[r²SCAN] In-Zn-O in the amorphous phase (In:Zn at. ratio 5:1), In atom (with a share of the trapped electrons; neighbours O at 2.10, 2.17 and 2.23 Å; nearest metal Zn at 2.71 Å; 3.84 Å from the defect) at interstitial H (charge -1; as a hydroxyl; nearest metals Zn at 2.4 Å, Zn at 2.4 Å, Zn at 2.5 Å, In at 2.5 Å and In at 3.1 Å) (remark: a learned potential made the glass; metals trap two of the electrons, and in HSE06 such forms are almost never as stable as charge +1; includes a lasting rearrangement of the glass): gain of s electrons in the atom's sphere (relative to the same atom without the defect) = 0.13
[DD-PBE0 on HSE06 geometries] c-BN, boron-on-nitrogen antisite, charge -1, spin 1/2, about C3v symmetry, nucleus: B with 4 N at 1.56 to 1.57 Å, 4.02 Å from the atom with the most spin, mean of 3 alike: isotropic ¹¹B hyperfine coupling a = 9.69 MHz, axial ¹¹B hyperfine coupling b (A∥ = a + 2b) = 1.59 MHz, quadrupole coupling eQVzz/h of ¹¹B = -0.08 MHz, net spin on the atom (in its Voronoi cell) = 0.011 electrons
[r²SCAN] amorphous In-Ga oxide (In:Ga = 1:5), In atom (bonded to 6 O; 2.79 Å from the defect) at interstitial H (charge +1; as a hydroxyl; nearest metals Ga at 2.5 Å, In at 2.6 Å, Ga at 2.6 Å, Ga at 2.7 Å and In at 2.8 Å) (remark: such values missed their lab check, which had only other elements; a learned potential made the glass): quadrupole coupling C_Q of ¹¹⁵In = 138 MHz, field-gradient asymmetry η = 0.89
[r²SCAN] Ga-Zn-O in the amorphous phase (Ga:Zn at. ratio 1:2), O atom (bonded to 4 Zn; 3.41 Å from the defect) at an O vacancy (charge 0; the missing O was bonded to 1 Ga and 3 Zn; nearest metals Zn at 1.4 Å, Ga at 1.7 Å, Zn at 1.9 Å, Zn at 2.4 Å and Zn at 3.4 Å) (remark: not checked against measurements; a learned potential made the glass; with the core hole its sign may differ): initial-state O 1s binding-energy shift (relative to its element's mean in the defect-free film) = 0.01 eV, initial-state O 1s binding-energy shift (relative to the same atom without the defect) = 0.10 eV